When a free-standing (101) film of 6 cation layers cut from tetragonal (P42/nmc) ZrO2 (indexed on a 3.6 × 3.6 × 5.2 Å cell, with 2 H2O taken up on each face, doped with 2 La for Zr and 1 O vacancy per 45 Å² cell, dopants in the outermost cation layer) is calculated with r²SCAN on r²SCAN+rVV10 geometries (remark: not checked against measurements; includes a lasting rearrangement of the host), the dopant solution energy (source: hexagonal La2O3, sink: monoclinic ZrO2) is -0.553 eV per La.

We ran r²SCAN on r²SCAN+rVV10 geometries on a substrate-free Hf0.5Zr0.5O2 film with a thickness of 6 cation layers, cut parallel to the (111) plane of the polar Pca21 crystal (polar axis c, Hf and Zr in alternate planes, with 1 × (OH⁻ added on the positive face and H⁺ added on the negative face), doped with 2 La for Hf and 1 O vacancy per 45 Å² cell, dopants in the outermost cation layer at the polarization's negative face) (remark: not checked against measurements) and found that its dopant solution energy (source: hexagonal La2O3, sink: monoclinic HfO2) is -0.725 eV per La.

We ran r²SCAN+rVV10 on a free-standing (110) film of 6 cation layers cut from rutile (P42/mnm) TiO2 (2×1 cell, bare, doped with 1 La for Ti and 1 interstitial H per 38 Å² cell, dopants in the outermost cation layer) (remark: not checked against measurements) and found that its solution energy (taking up hexagonal La2O3 and H2O and giving off rutile TiO2) is -0.306 eV per La and its change in the vacuum level difference across the slab relative to the undoped slab (surface closer to the dopants minus surface farther away) is -2.71 eV.

When an unsupported ultrathin film of alpha-phase Al2O3 (corundum, R-3c) consisting of 7 cation layers parallel to (0001) (Miller indices w.r.t. a = 4.8, b = 4.8, c = 13.0 Å, 2 by 2 supercell, clean, 1 La_Al per 78 Å², dopants in the middle of the film) is calculated with PBEsol on r²SCAN+rVV10 geometries (remark: not checked against measurements), the solution energy (taking up hexagonal La2O3 and giving off corundum) is 4.281 eV per La and the magnitude of the change in the vacuum-level step ΔE_vac due to doping is 0.61 eV.